We ran r2SCAN meta-GGA on Cs3LiMoWO8 (P3m1) and found that its softest optical mode frequency at q = 0 (negative if unstable) is 31.08 1/cm.

When Nb2S (P4/nmm, no. 129) is calculated with rVV10, the softest optical mode frequency at q = 0 (negative if unstable) is 69.47 1/cm.

We ran PET-OMat-S (machine-learned potential) on BaCaZn2Cd2 (P-3m1) and found that its softest optical mode frequency at q = 0 (negative if unstable) is 53.74 1/cm.

We ran DFT-LDA on Mo2WAl (P4/mmm, no. 123) and found that its softest optical mode frequency at q = 0 (negative if unstable) is 136.3 1/cm.

We ran DFT-LDA on HfTeH2 (R3m, no. 160) and found that its softest optical mode frequency at q = 0 (negative if unstable) is 141.8 1/cm.

We ran r2SCAN meta-GGA on Ge9C (R3m, no. 160) (+1.6% uniaxial strain along [0001]) and found that its softest optical mode frequency at q = 0 (negative if unstable) is 51.33 1/cm.

When cesium hexafluoroosmate(V) (CsOsF6) (R-3, no. 148) is calculated with PET-OMat-S (machine-learned potential), the softest optical mode frequency at q = 0 (negative if unstable) is 46.19 1/cm.

When MgGa2 (P6/mmm, no. 191) is calculated with DFT (PBEsol), the softest optical mode frequency at q = 0 (negative if unstable) is 63.01 1/cm.

When MnPd2Pb (Fm-3m, no. 225) (+2.4% biaxial strain in the (001) plane) is calculated with AM05, the softest optical mode frequency at q = 0 (negative if unstable) is 88.16 1/cm.

When Mg2STe (P3m1, no. 156) (+2.25% biaxial strain in the (0001) plane) is calculated with r2SCAN meta-GGA, the softest optical mode frequency at q = 0 (negative if unstable) is 70.18 1/cm.

When NbTaCo (Imma, no. 74) is calculated with HSE06 hybrid DFT (remark: doubtful: a missing or small moment may come from starting with too little spin, or none), the softest optical mode frequency at q = 0 (negative if unstable) is -35.50 1/cm.

We ran DFT (PBEsol) on GaAlPAs (R3m, no. 160) (-2% uniaxial strain along [0001]) and found that its softest optical mode frequency at q = 0 (negative if unstable) is 68.94 1/cm.